DFT results

HSE06 on r2SCAN geometries run on InGaZnO4 with an amorphous structure, H atom (neighbours Ga at 1.77 Å (which has 3 O), In at 1.84 Å (5 O), In at 2.44 Å (5 O); nearest O at 2.32 and 2.41 Å) at an O vacancy holding one H (charge 0; as H on metal; the missing O was bonded to 3 In and 1 Ga; nearest metals Ga at 1.7 Å, In at 2.0 Å, In at 2.3 Å, In at 2.5 Å and Ga at 3.4 Å) (remark: a learned potential made the glass; this form is never the stable one in HSE06) finished: s-like net spin within the atom's PAW radius = 0.002 electrons
HSE06 on r2SCAN geometries run on Ga2O3 with an amorphous structure, Ga atom (neighbours O at 1.80, 1.83, 1.85 and 1.86 Å; nearest metal Ga at 2.99 Å; 3.25 Å from the defect) at an O vacancy (charge +1; the missing O was bonded to 3 Ga; nearest metals Ga at 1.9 Å, Ga at 2.2 Å, Ga at 2.3 Å, Ga at 3.3 Å and Ga at 3.4 Å) (remark: a learned potential made the glass; this form is never the stable one in HSE06) finished: s-like net spin within the atom's PAW radius = -0.001 electrons, p component of the local spin magnetization in the PAW sphere = -0.001 electrons, d component of the site-projected spin magnetisation (PAW sphere) = 0.000 electrons